Computed values

Boltzmann equation in PET-MAD, on a structure that the potential relaxed and DFT didn't predicts that LaCoO3 in R-3c (temperature: 300, grain: 20) has a direction-averaged κL for 20 nm grains at room temperature from the phonon BTE with an MLIP of 1.73 W/mK.
HSE06 predicts that AlGaSb2 in No. 115 has a calculated minimum direct band gap of 1.26 eV.
r²SCANh predicts that Ta2Cu5LiTe8 in No. 115 has a formation energy from the elements of -0.41 eV atom⁻¹.
r²SCAN gives Ga2ZnSiN4 in No. 121 a volume per atom of 10.8 A^3/atom.
HSE06 gives InRbAs4 in No. 5 a calculated minimum direct band gap of 1.76 eV.
DD-RSH-CAM with spin-orbit coupling predicts that Bi2O3 in I-43d has a calculated DD-RSH-CAM minimum direct gap minus fundamental gap of 0.00 eV.
r²SCAN predicts that the (0001) facet of Nb2PbO6 in No. 163 has a VBM depth below vacuum of 5.92 eV.
derived from AMSET without the carriers' screening of phonons (r²SCAN's bands fitted to HSE06's, with spin-orbit coupling), and from the phonons' Boltzmann equation (r²SCAN+rVV10) gives GaInAg2Te4 in No. 82 (temperature: 300) a peak n-type ZT at 900 K with the lattice thermal conductivity scaled from 300 K of 1.05.